First-principles data

At the r²SCAN + SOC level, AlPSiSr2 [P21/m] (remark: The undoped crystal's own electrons and holes change the coefficient by 10 μV/K or more up to 10¹⁸ per cm³ at 600 K and up to 10¹⁹ at 900 K, and the second set's often at heavier doping and lower temperature too. Those values hang on the gap, and on giving electrons and holes the same relaxation time. r2SCAN usually makes a gap too narrow. HSE06 gives these bands a gap of 0.73 eV) shows a undoped Seebeck coefficient with scattering by density of states (300 K) of 611 μV/K, a undoped Seebeck coefficient with scattering by density of states (600 K) of 326 μV/K and a undoped Seebeck coefficient with scattering by density of states (900 K) of 223 μV/K.
According to r²SCAN + SOC, Ruddlesden-Popper Ba4S10Zr3 [I4/mmm] (remark: The undoped crystal's own electrons and holes change the coefficient by 10 μV/K or more up to 10¹⁸ per cm³ at 600 K and up to 10¹⁹ at 900 K, and the second set's often at heavier doping and lower temperature too. Those values, of which some even have their sign reversed, hang on the gap, and on giving electrons and holes the same relaxation time. r2SCAN usually makes a gap too narrow. HSE06 gives these bands a gap of 1.18 eV) has a undoped Seebeck coefficient with scattering by density of states (600 K) of -658 μV/K and a undoped Seebeck coefficient with scattering by density of states (900 K) of -446 μV/K.
According to r²SCAN + SOC, Re2SbO6 [C2/c] (remark: The undoped crystal's own electrons and holes change the coefficient by 10 μV/K or more up to 10²¹ per cm³ at 300 K, up to 10²¹ at 600 K and up to 10²¹ at 900 K, and the second set's often at heavier doping and lower temperature too. Those values, of which some even have their sign reversed, hang on the overlap, and on giving electrons and holes the same relaxation time. r2SCAN can close a real gap. HSE06 gives these bands no gap) has a undoped Seebeck coefficient with scattering by density of states (300 K) of 3 μV/K, a undoped Seebeck coefficient with scattering by density of states (600 K) of 6 μV/K and a undoped Seebeck coefficient with scattering by density of states (900 K) of 12 μV/K.
At the HSE06 + SOC level, Cu3Au-type Pt3Zr shows a undoped Seebeck coefficient with scattering by density of states (300 K) of 21 μV/K, a undoped Seebeck coefficient with scattering by density of states (600 K) of 45 μV/K and a undoped Seebeck coefficient with scattering by density of states (900 K) of 56 μV/K.
At the HSE06 + SOC level, SnP3 [R-3m] shows a undoped Seebeck coefficient with scattering by density of states (300 K) of 5 μV/K, a undoped Seebeck coefficient with scattering by density of states (600 K) of 10 μV/K and a undoped Seebeck coefficient with scattering by density of states (900 K) of 12 μV/K.
At the r²SCAN + SOC level, BaSrTe2 [R-3m] shows a undoped Seebeck coefficient with scattering by density of states (900 K) of -295 μV/K.
At the HSE06 + SOC level, AgCuGa2O4 [P-6m2] shows a undoped Seebeck coefficient with scattering by density of states (900 K) of -892 μV/K.
According to r²SCAN + SOC, Ba2SrCa3Te6 [C2/m] has a undoped Seebeck coefficient with scattering by density of states (900 K) of -122 μV/K.
According to r²SCAN + SOC, Al2As4CaSr2 [C2/m] (remark: The undoped crystal's own electrons and holes change the coefficient by 10 μV/K or more up to 10¹⁸ per cm³ at 600 K and up to 10¹⁹ at 900 K, and the second set's often at heavier doping and lower temperature too. Those values, of which some even have their sign reversed, hang on the gap, and on giving electrons and holes the same relaxation time. r2SCAN usually makes a gap too narrow. HSE06 gives these bands a gap of 0.78 eV) has a undoped Seebeck coefficient with scattering by density of states (300 K) of -754 μV/K, a undoped Seebeck coefficient with scattering by density of states (600 K) of -410 μV/K and a undoped Seebeck coefficient with scattering by density of states (900 K) of -291 μV/K.
According to HSE06 + SOC, SrMg5Sb4 [P-3m1] has a undoped Seebeck coefficient with scattering by density of states (600 K) of 302 μV/K and a undoped Seebeck coefficient with scattering by density of states (900 K) of 97 μV/K.
At the r²SCAN + SOC level, BaGeZn [P63/mmc] (remark: The undoped crystal's own electrons and holes change the coefficient by 10 μV/K or more up to 10²¹ per cm³ at 300 K, up to 10²¹ at 600 K and up to 10²¹ at 900 K, and the second set's often at heavier doping and lower temperature too. Those values, of which some even have their sign reversed, hang on the overlap, and on giving electrons and holes the same relaxation time. r2SCAN can close a real gap. HSE06 gives these bands no gap) shows a undoped Seebeck coefficient with scattering by density of states (300 K) of 7 μV/K, a undoped Seebeck coefficient with scattering by density of states (600 K) of 9 μV/K and a undoped Seebeck coefficient with scattering by density of states (900 K) of 12 μV/K.
According to HSE06 + SOC, half-Heusler BiPdSc has a undoped Seebeck coefficient with scattering by density of states (300 K) of 391 μV/K, a undoped Seebeck coefficient with scattering by density of states (600 K) of 216 μV/K and a undoped Seebeck coefficient with scattering by density of states (900 K) of 159 μV/K.
According to HSE06 + SOC, CuMgP [Pnma] has a undoped Seebeck coefficient with scattering by density of states (300 K) of -462 μV/K, a undoped Seebeck coefficient with scattering by density of states (600 K) of -264 μV/K and a undoped Seebeck coefficient with scattering by density of states (900 K) of -202 μV/K.
At the r²SCAN + SOC level, paraelectric antimony sulphoiodide [Pnma] shows a undoped Seebeck coefficient with scattering by density of states (900 K) of -819 μV/K.
At the r²SCAN + SOC level, Ca3N6W2 [I4/mmm] (remark: The undoped crystal's own electrons and holes change the coefficient by 10 μV/K or more up to 10²¹ per cm³ at 300 K, up to 10²¹ at 600 K and up to 10²¹ at 900 K, and the second set's often at heavier doping and lower temperature too. Those values hang on the overlap, and on giving electrons and holes the same relaxation time. r2SCAN can close a real gap. HSE06 gives these bands no gap) shows a undoped Seebeck coefficient with scattering by density of states (300 K) of -26 μV/K, a undoped Seebeck coefficient with scattering by density of states (600 K) of -28 μV/K and a undoped Seebeck coefficient with scattering by density of states (900 K) of -27 μV/K.
According to r²SCAN + SOC, ThCr2Si2-type BaP2Zn2 (remark: The undoped crystal's own electrons and holes change the coefficient by 10 μV/K or more up to 10¹⁸ per cm³ at 300 K, up to 10¹⁹ at 600 K and up to 10²⁰ at 900 K, and the second set's often at heavier doping and lower temperature too. Those values, of which some even have their sign reversed, hang on the gap, and on giving electrons and holes the same relaxation time. r2SCAN usually makes a gap too narrow. HSE06 gives these bands a gap of 0.53 eV) has a undoped Seebeck coefficient with scattering by density of states (300 K) of -131 μV/K, a undoped Seebeck coefficient with scattering by density of states (600 K) of -126 μV/K and a undoped Seebeck coefficient with scattering by density of states (900 K) of -127 μV/K.
At the r²SCAN + SOC level, As4HgMgSi2 [I-4] (remark: The undoped crystal's own electrons and holes change the coefficient by 10 μV/K or more up to 10¹⁸ per cm³ at 900 K, and the second set's often at heavier doping and lower temperature too. Those values hang on the gap, and on giving electrons and holes the same relaxation time. r2SCAN usually makes a gap too narrow. HSE06 gives these bands a gap of 1.46 eV) shows a undoped Seebeck coefficient with scattering by density of states (600 K) of -890 μV/K and a undoped Seebeck coefficient with scattering by density of states (900 K) of -585 μV/K.
According to r²SCAN + SOC, BaLaCuSeS2 [Cmcm] has a undoped Seebeck coefficient with scattering by density of states (900 K) of -860 μV/K.
According to HSE06 + SOC, Ba5Cd2O2Sb4 [C2/m] has a undoped Seebeck coefficient with scattering by density of states (300 K) of -126 μV/K, a undoped Seebeck coefficient with scattering by density of states (600 K) of -162 μV/K and a undoped Seebeck coefficient with scattering by density of states (900 K) of -184 μV/K.
According to HSE06 + SOC, SrSnSe2 [Cm] has a undoped Seebeck coefficient with scattering by density of states (300 K) of 391 μV/K, a undoped Seebeck coefficient with scattering by density of states (600 K) of 191 μV/K and a undoped Seebeck coefficient with scattering by density of states (900 K) of 110 μV/K.
According to r²SCAN + SOC, Ru2TiGe [Fm-3m] (remark: The undoped crystal's own electrons and holes change the coefficient by 10 μV/K or more up to 10¹⁹ per cm³ at 300 K, up to 10¹⁹ at 600 K and up to 10²⁰ at 900 K, and the second set's often at heavier doping and lower temperature too. Those values hang on the gap, and on giving electrons and holes the same relaxation time. HSE06 gives these bands a gap of 0.69 eV) has a undoped Seebeck coefficient with scattering by density of states (300 K) of 157 μV/K, a undoped Seebeck coefficient with scattering by density of states (600 K) of 132 μV/K and a undoped Seebeck coefficient with scattering by density of states (900 K) of 117 μV/K.
At the r²SCAN + SOC level, Cu2S3SiTeZn [Cm] (remark: The undoped crystal's own electrons and holes change the coefficient by 10 μV/K or more up to 10¹⁸ per cm³ at 900 K, and the second set's often at heavier doping and lower temperature too. Those values hang on the gap, and on giving electrons and holes the same relaxation time. r2SCAN usually makes a gap too narrow. HSE06 gives these bands a gap of 1.84 eV) shows a undoped Seebeck coefficient with scattering by density of states (600 K) of -944 μV/K and a undoped Seebeck coefficient with scattering by density of states (900 K) of -625 μV/K.
According to r²SCAN + SOC, Ba2Ca2BiPO [I4mm] (remark: The undoped crystal's own electrons and holes change the coefficient by 10 μV/K or more up to 10¹⁸ per cm³ at 300 K, up to 10¹⁹ at 600 K and up to 10¹⁹ at 900 K, and the second set's often at heavier doping and lower temperature too. Those values hang on the gap, and on giving electrons and holes the same relaxation time. r2SCAN usually makes a gap too narrow. HSE06 gives these bands a gap of 0.37 eV) has a undoped Seebeck coefficient with scattering by density of states (300 K) of -138 μV/K, a undoped Seebeck coefficient with scattering by density of states (600 K) of -82 μV/K and a undoped Seebeck coefficient with scattering by density of states (900 K) of -50 μV/K.
At the HSE06 + SOC level, Cu2HgSiSe2S2 [C2] shows a undoped Seebeck coefficient with scattering by density of states (600 K) of -981 μV/K and a undoped Seebeck coefficient with scattering by density of states (900 K) of -658 μV/K.